magnesium lead oxide (MgPbO2) [P4mm] was studied in rev-vdW-DF2, where its atomic volume equals 18.0 A^3/atom.
Within GGA-PBE, hafnium ruthenium silicide (HfRuSi) [F-43m] is found to have an atomic volume of 18.4 A^3/atom.